Crystal	Space group	Case	Method	Energy of substitution [eV]
MoAl4	Cm, monoclinic	germanium-for-aluminum substitution (GeAl) (site 1 of 7), 1 out of 24	PBEsol	0.10